Computed values

Task: estimate the r2SCAN result for Co1 Ni2 Pd1 Si4 [Pm].
Answer: mean atomic volume 12.5 Å³ per atom